With DFT (PBEsol), we obtain for GaAlNAs (space group P3m1) a density of 4.807 g/cm³, a mean distance to the nearest neighbour of 2.083 Å, a lattice constant a of 3.519 Å, a lattice constant c of 5.980 Å and a mean distance from the As site to its 4 nearest neighbours of 2.361 Å.

Calculations on CdS (space group P63mc) with DFT (r2SCAN) yield a density of 4.724 g/cm³, a mean distance to the nearest neighbour of 2.545 Å, a lattice constant a of 4.160 Å, a lattice constant c of 13.55 Å and a mean distance from the Cd site to its 4 nearest neighbours of 2.546 Å. In experiments on CdS (phase not stated), the density is 4.82 g/cm³ (single crystal, hexagonal, class 6mm).

With DFT (LDA), we obtain for Fe₂NiCu (space group No. 8) a density of 9.216 g/cm³, a mean distance to the nearest neighbour of 2.418 Å, a lattice constant a of 9.069 Å, a lattice constant b of 2.418 Å, a lattice constant c of 4.335 Å and a β of the conventional cell of 117.5 °.

Calculations on Ga₃Sb₃N₄As₂ (space group No. 8) with DFT (PBE) yield a density of 5.807 g/cm³, a mean distance to the nearest neighbour of 2.113 Å, a lattice constant a of 20.51 Å, a lattice constant b of 3.661 Å, a lattice constant c of 5.946 Å and a β of the conventional cell of 91.57 °.